According to r²SCAN+rVV10, a Ge monomer on bare InP(110) has a d$_{min}$(adatom–P) at the lowest-energy adsorption site of 2.48 Å, a height above the topmost atom of the clean surface at the most stable adsorption site of 0.69 Å, an atoms-in-molecules (AIM) charge at the lowest-energy site of 0.16 e and an unsigned Hirshfeld spin moment of the adatom in its ground-state adsorption site of 0.00 μ_B.
At the r²SCAN+rVV10 level, the band of the O-H stretch of hydrogen-bonded OH bonded to Si (the lower in wavenumber of 2 such; one mode per cell) at the reacting site after the step Hf-O-H* + AlMe3 → Hf-O-AlMe2* + CH4 (earlier: HfCl4 binds at O-H and loses Cl as HCl, then H2O replaces the grafted group's Cl with OH, releasing HCl (three times)) on hydroxylated (101) face of α-cristobalite SiO$_{2}$ with 4.9 OH nm⁻² present as single silanols (1.6 nm² cell) (remark: such values missed their lab check in r2SCAN+rVV10; the product may have lower forms) shows a harmonic frequency of 3105 cm⁻¹ and a harmonic freq. (deuterated, H → D) of 2274 cm⁻¹.
According to rev-vdW-DF2, surface-bound atomic phosphorus on molybdenum (110) (1.8 P atoms/nm², most stable site) has a greatest distance moved by a host atom of 0.10 Å and a lattice distortion energy of the host of 0.16 eV.
According to optB88-vdW//rev-vdW-DF2, HCOOH* → HCO* + OH* on iridium(111) with a preadsorbed acac layer of 3.1 acac per nm² (1.61 nm² cell, acac: acetylacetonate) (remark: the same calculation in rev-vdW-DF2 missed its lab check on clean surfaces' barriers; the layer has a lower arrangement that the search missed; counts from the reactant's rearranged layer; the top may be too high, as its layer is in a higher form than the reactant's; the search may have missed a lower arrangement of the layer; it binds differently on the clean surface; the clean surface's cell may differ in width) has a ΔE$_{TS}$ relative to the clean surface (gas-phase reference for both) of 0.61 eV.